Simulation summary

With RPBE, we obtain for Lu₂Au₂In (space group P4/mbm, tetragonal) (remark: not checked against measurements; the lattice has imaginary phonons at 295 K in one or more functionals) an aa component of the squared intraband plasma frequency, (ħω_p,aa)² of 10.9 eV² and a cc component of the squared intraband plasma frequency, (ħω_p,cc)² of 31.1 eV².
Calculations on HfAu₃ (space group Pmmn, orthorhombic) (axes labelled so that a is shorter than b) with GGA-PBEsol (remark: not checked against measurements) yield an aa component of the squared intraband plasma frequency, (ħω_p,aa)² of 19.9 eV², a ħ²ω_p² (Drude, E ∥ b) of 32.7 eV² and a cc component of the squared intraband plasma frequency, (ħω_p,cc)² of 12.6 eV².